formula  symmetry  system  functional  remark  isotropic ¹⁷O hyperfine coupling a [MHz]  axial ¹⁷O hyperfine coupling b (A∥ = a + 2b) [MHz]
quartz (SiO2)  No. 154  interstitial Pt atom, charge -1, spin 1/2, about C1 symmetry, nucleus: O with 2 Si at 1.61 Å, 2.81 Å from the atom with the most spin  r2SCAN on HSE06 geometries  this charge is never the stable one; in a test radical the isotropic part was over 25% off the all-electron value  -8.93  -1.33